{"compound": "NiSnY", "space_group": "Pnma, #62", "method": "DFT-r2SCAN", "absorption of a small sphere in water (400 to 700 nm) [μm²/μm³]": 16, "absorption of a small sphere in water (700 to 1350 nm) [μm²/μm³]": 7.0}
{"compound": "AlCuGaMg3Y3", "space_group": "P-6, #174", "method": "DFT-r2SCAN", "absorption of a small sphere in water (400 to 700 nm) [μm²/μm³]": 21, "absorption of a small sphere in water (700 to 1350 nm) [μm²/μm³]": 5.2}
{"compound": "La2Cu2AsO2Se", "space_group": "P4mm", "method": "DFT-r2SCAN", "absorption of a small sphere in water (400 to 700 nm) [μm²/μm³]": 3.4, "absorption of a small sphere in water (700 to 1350 nm) [μm²/μm³]": 12}
{"compound": "La3Rh2(CN)2N", "space_group": "I4/mmm", "method": "DFT-r2SCAN", "absorption of a small sphere in water (400 to 700 nm) [μm²/μm³]": 11, "absorption of a small sphere in water (700 to 1350 nm) [μm²/μm³]": 11}
{"compound": "Ba2CaCuSr", "space_group": "P4/mmm, #123", "method": "DFT-r2SCAN", "absorption of a small sphere in water (400 to 700 nm) [μm²/μm³]": 53, "absorption of a small sphere in water (700 to 1350 nm) [μm²/μm³]": 7.0}
{"compound": "Ca3RhSn", "space_group": "Fmmm, #69", "method": "DFT-r2SCAN", "absorption of a small sphere in water (400 to 700 nm) [μm²/μm³]": 22, "absorption of a small sphere in water (700 to 1350 nm) [μm²/μm³]": 4.9}
{"compound": "IrSc2Sn", "space_group": "P4/mmm, #123", "method": "DFT-r2SCAN", "absorption of a small sphere in water (400 to 700 nm) [μm²/μm³]": 12, "absorption of a small sphere in water (700 to 1350 nm) [μm²/μm³]": 4.8}
{"compound": "Ga3Y2Zn", "space_group": "Fmmm, #69", "method": "DFT-r2SCAN", "absorption of a small sphere in water (400 to 700 nm) [μm²/μm³]": 15, "absorption of a small sphere in water (700 to 1350 nm) [μm²/μm³]": 7.1}
{"compound": "Ga3Ni2", "space_group": "P-3m1, #164", "method": "DFT-r2SCAN", "absorption of a small sphere in water (400 to 700 nm) [μm²/μm³]": 15, "absorption of a small sphere in water (700 to 1350 nm) [μm²/μm³]": 7.4}
{"compound": "Ti4AgSi4", "space_group": "C2/m", "method": "DFT-r2SCAN", "absorption of a small sphere in water (400 to 700 nm) [μm²/μm³]": 15, "absorption of a small sphere in water (700 to 1350 nm) [μm²/μm³]": 5.3}
{"compound": "AlZn8", "space_group": "I4/mmm, #139", "method": "DFT-r2SCAN", "absorption of a small sphere in water (400 to 700 nm) [μm²/μm³]": 7.5, "absorption of a small sphere in water (700 to 1350 nm) [μm²/μm³]": 0.28}
{"compound": "La2YSi2", "space_group": "P4/mbm", "method": "DFT-r2SCAN", "absorption of a small sphere in water (400 to 700 nm) [μm²/μm³]": 15, "absorption of a small sphere in water (700 to 1350 nm) [μm²/μm³]": 4.4}
{"compound": "La2YAlO", "space_group": "P4/mmm", "method": "DFT-r2SCAN", "absorption of a small sphere in water (400 to 700 nm) [μm²/μm³]": 21, "absorption of a small sphere in water (700 to 1350 nm) [μm²/μm³]": 4.5}
{"compound": "IrTi3Zr2", "space_group": "P63/mmc, #194", "method": "DFT-r2SCAN", "absorption of a small sphere in water (400 to 700 nm) [μm²/μm³]": 15, "absorption of a small sphere in water (700 to 1350 nm) [μm²/μm³]": 3.6}
{"compound": "AgAu7Bi2In2", "space_group": "C2/m, #12", "method": "DFT-r2SCAN", "absorption of a small sphere in water (400 to 700 nm) [μm²/μm³]": 17, "absorption of a small sphere in water (700 to 1350 nm) [μm²/μm³]": 2.0}
{"compound": "N4ScTi5", "space_group": "C2/m, #12", "method": "DFT-r2SCAN", "absorption of a small sphere in water (400 to 700 nm) [μm²/μm³]": 18, "absorption of a small sphere in water (700 to 1350 nm) [μm²/μm³]": 5.5}
{"compound": "Ir3Rh2", "space_group": "I4/mmm, #139", "method": "DFT-r2SCAN", "absorption of a small sphere in water (400 to 700 nm) [μm²/μm³]": 6.4, "absorption of a small sphere in water (700 to 1350 nm) [μm²/μm³]": 1.7}
{"compound": "CsCl-type LuPd", "space_group": "Pm-3m", "method": "DFT-r2SCAN", "absorption of a small sphere in water (400 to 700 nm) [μm²/μm³]": 39, "absorption of a small sphere in water (700 to 1350 nm) [μm²/μm³]": 4.8}
{"compound": "Ca2Ga3Ir2Sn", "space_group": "Cm, #8", "method": "DFT-r2SCAN", "absorption of a small sphere in water (400 to 700 nm) [μm²/μm³]": 21, "absorption of a small sphere in water (700 to 1350 nm) [μm²/μm³]": 5.9}
{"compound": "PdPt2Sn4", "space_group": "R-3m, #166", "method": "DFT-r2SCAN", "absorption of a small sphere in water (400 to 700 nm) [μm²/μm³]": 14, "absorption of a small sphere in water (700 to 1350 nm) [μm²/μm³]": 5.1}
{"compound": "ScZr5In2", "space_group": "Pbam", "method": "DFT-r2SCAN", "absorption of a small sphere in water (400 to 700 nm) [μm²/μm³]": 17, "absorption of a small sphere in water (700 to 1350 nm) [μm²/μm³]": 4.4}
{"compound": "ErGa6", "space_group": "P4/nbm, #125", "method": "DFT-r2SCAN", "absorption of a small sphere in water (400 to 700 nm) [μm²/μm³]": 7.4, "absorption of a small sphere in water (700 to 1350 nm) [μm²/μm³]": 2.5}
{"compound": "Sr2Te6Y3", "space_group": "C2/m, #12", "method": "r2SCAN+rVV10", "absorption of a small sphere in water (400 to 700 nm) [μm²/μm³]": 4.8, "absorption of a small sphere in water (700 to 1350 nm) [μm²/μm³]": 1.9}
{"compound": "NSnY2", "space_group": "P63/mmc, #194", "method": "DFT-r2SCAN", "absorption of a small sphere in water (400 to 700 nm) [μm²/μm³]": 20, "absorption of a small sphere in water (700 to 1350 nm) [μm²/μm³]": 5.6}